DFT-HSE06 predicts that SnMg₄SiO₈ (space group P3m1, No. 156) (under uniaxial strain of -2% in the [1-100] direction) has a theoretical direct gap E_g,dir of 4.806 eV.